Simulation summary

With GGA-PBEsol, we obtain for Te-site Se (site 1 of 2) in La8PtAs3Te4 (R-3m, no. 166) (1 in 8) a substitution energy of -0.57 eV. With GGA-PBEsol, we obtain for Pd substituting for Ru in SrRuO3 (I4/mcm) (1 in 8) (remark: doubtful) a substitution energy of 1.82 eV. Calculations on Ga-site Cd (site 1 of 4) in Ga4AlP3As2 (R3m, no. 160) (1 in 16) with vdW-DF-cx (remark: doubtful: it includes the strain energy of another functional's geometry) yield a substitution energy of 1.32 eV. With r²SCAN+SOC, we obtain for In-site Ge in InGaAl2Sb4 (P-42m, no. 111) (1 in 6) (remark: doubtful: it includes the strain energy of another functional's geometry) a substitution energy of 0.57 eV. With MACE-MPA-0 (machine-learned potential), we obtain for Mo-site W in Mo6GaSi (Pm-3, no. 200) (1 in 24) a substitution energy of 0.29 eV. Calculations on C-site B (site 1 of 3) in SnSi5C3Ge3 (Pmm2, no. 25) (1 in 12) with PET-OMAD-S (machine-learned potential) yield a substitution energy of -0.75 eV. With LDA, we obtain for S-site P in CdZn3S2Se2 (P-4m2, no. 115) (1 in 8) (remark: doubtful: it includes the strain energy of another functional's geometry) a substitution energy of 2.26 eV. With r²SCAN-L, we obtain for Pd-site Pt in Y2PdAs2 (P6_3mc, no. 186) (1 in 8) (remark: doubtful: it includes the strain energy of another functional's geometry) a substitution energy of -0.17 eV. Calculations on Ga-site Zn (site 2 of 2) in In4Ga3Sb7 (I-4m2, no. 119) (1 in 6) with HSE06 (remark: doubtful: it includes the strain energy of another functional's geometry) yield a substitution energy of 0.63 eV. With PET-OMAD-S (machine-learned potential), we obtain for Al substituting for V in L10 VIr (P4/mmm) (1 in 16) a substitution energy of -0.58 eV. With GGA-PBEsol, we obtain for P-site As in wurtzite-derived Zn2PN3 (1 in 6) a substitution energy of 2.77 eV. With r²SCAN, we obtain for Sn-site Pb in TaSn2 (P3_212, no. 153) (1 in 18) a substitution energy of 0.75 eV. With HSE06, we obtain for Pb-site In (next to 3 S and 3 Se) in Pb5S2Se2Te (Cm, no. 8) (1 in 15) a substitution energy of 0.74 eV. Calculations on In substituting for Si in FeSi2 (P4/mmm) (1 in 16) with HSE06 yield a substitution energy of 1.32 eV. With SCAN, we obtain for Rh-site Cu (next to 1 P) in Rh2Ni2AsP (P4mm, no. 99) (1 in 8) (remark: doubtful: it includes the strain energy of another functional's geometry) a substitution energy of 1.77 eV. Calculations on Mn substituting for Ni in Rh3NiZn4 (P4/mmm) (1 in 4) with GGA-PBEsol yield a substitution energy of 0.70 eV. Calculations on Pt-site Re (next to 3 Pt and 3 Te) in mitrofanovite Pt3Te4 (1 in 12) with optB88-vdW (remark: doubtful: it includes the strain energy of another functional's geometry) yield a substitution energy of 2.02 eV. With r²SCAN, we obtain for Si-site Cu in beta-lutetium pyrosilicate (1 in 6) a substitution energy of 10.51 eV. With PET-OMAD-S (machine-learned potential), we obtain for C-site B in Si4CGe3 (Pmm2, no. 25) (1 in 4) a substitution energy of -0.72 eV. With GGA-PBEsol, we obtain for O-site Se (site 3 of 3) in WAlO4 (C2/m, no. 12) (1 in 24) a substitution energy of 7.41 eV. Calculations on N-site As (next to 3 Ca and 3 Zr) in Ca4Zr3TaN8 (R-3m, no. 166) (1 in 16) with OFR2 (remark: doubtful: it includes the strain energy of another functional's geometry) yield a substitution energy of 4.02 eV. With r²SCAN, we obtain for Gd substituting for Sr in cubic SrTiO3 (Pm-3m) (1 in 8) (remark: doubtful: the cell's symmetry or starting geometry may have kept it from a lower structure) a substitution energy of -0.14 eV. With r²SCAN+SOC, we obtain for Sc-site Zr in ScAu2AgGa2 (P-3m1, no. 164) (1 in 6) (remark: doubtful: it includes the strain energy of another functional's geometry) a substitution energy of 0.53 eV. With GGA-PBEsol, we obtain for Ce substituting for Y (site 1 of 2) in cubic Y2O3 (Ia-3) (1 in 16) a substitution energy of 1.13 eV.